Computed values

| compound | symmetry | system | theory | result | experimental value |
|---|---|---|---|---|---|
| NiAs-type CrTe | - | - | DFT (PBE) | density of states within about 0.2 eV of the Fermi level 0.667 states/eV per atom; mean Fermi velocity 3.714 10⁵ m/s; spin polarisation near the Fermi level 36.88 %; largest spin moment on one atom 3.485 μB | ordered moment 2.45 μB (NiAs type, for Cr) |
| MgScPtSi | P6₃mc | (101̄0) surface, 11.2 Å thick layer | DFT (PBEsol) | density of states within about 0.2 eV of the Fermi level 0.379 states/eV per atom | - |
| rock salt InSe | - | (110) surface, 10.5 Å thick layer | r2SCAN meta-GGA | density of states within about 0.2 eV of the Fermi level 0.370 states/eV per atom | - |
| CrB-type NiB | - | (001) surface, 8.9 Å thick layer | DFT (PBE) | density of states within about 0.2 eV of the Fermi level 0.288 states/eV per atom | - |
| C54 TiSi₂ | - | - | DFT (PBE) | density of states within about 0.2 eV of the Fermi level 0.362 states/eV per atom | - |
| rock salt SnAs | Fm3̄m | - | RPBE+D3 | density of states within about 0.2 eV of the Fermi level 0.312 states/eV per atom; mean Fermi velocity 14.99 10⁵ m/s | - |
| NbSe₂ | P6₃/mmc | 2D slab, number of layers: 4 | LDA (VWN) | density of states within about 0.2 eV of the Fermi level 0.910 states/eV per atom | - |
| CrO₂ | - | film with its surfaces parallel to the (001) planes, thickness ~7 Å, S replacing the outermost O atoms | r2SCAN+rVV10 | density of states within about 0.2 eV of the Fermi level 0.285 states/eV per atom; spin polarisation near the Fermi level 99.80 %; largest spin moment on one atom 2.778 μB | - |
| MoCo₂B₄ | - | film with its surfaces parallel to the (001) planes, around 12 Å in thickness | DFT-LDA | density of states within about 0.2 eV of the Fermi level 0.401 states/eV per atom | - |
| PtIn2 | - | (111) film, about 15 Å thick, with Ga for the outermost In | DFT (PBEsol) | density of states within about 0.2 eV of the Fermi level 0.433 states/eV per atom | - |
| LuOs₂Si₂ | I4/mmm | (100) surface, 8.2 Å thick layer | r2SCAN+rVV10 | density of states within about 0.2 eV of the Fermi level 0.802 states/eV per atom | - |
| PdPb₂ | I4/mcm | (101) surface, 6.7 Å thick layer | DFT-LDA | density of states within about 0.2 eV of the Fermi level 0.732 states/eV per atom | - |
| NiAl | P2₁3 | (001) surface, 11.6 Å thick layer | DFT (PBE) | density of states within about 0.2 eV of the Fermi level 0.341 states/eV per atom | - |
| FeCoPt | Imm2 | (100) surface, 3.9 Å film | DFT (PBEsol) | density of states within about 0.2 eV of the Fermi level 1.254 states/eV per atom; spin polarisation near the Fermi level -67.35 %; largest spin moment on one atom 2.987 μB | - |
| VZn₃ | Pm3̄m | (111) surface, 8.7 Å thick layer | LDA (VWN) | density of states within about 0.2 eV of the Fermi level 1.047 states/eV per atom | - |
| B32 LiAl | - | (110) surface, 11.2 Å thick layer | DFT (PBE) | density of states within about 0.2 eV of the Fermi level 0.243 states/eV per atom | - |